DFT results

With r²SCAN+rVV10, we obtain for Y4SbTe7 (P-4m2) a mean Bader basin volume (Y) of 16.4 Å³, a mean Bader basin volume (Sb) of 30.4 Å³ and a mean Bader basin volume (Te) of 35.4 Å³. Calculations on In2MnGeO6 (R3) with r²SCAN+U yield a mean Bader basin volume (Mn) of 10.1 Å³, a mean Bader basin volume (In) of 11.9 Å³, a mean Bader basin volume (Ge) of 6.3 Å³ and a mean Bader basin volume (O) of 12.5 Å³.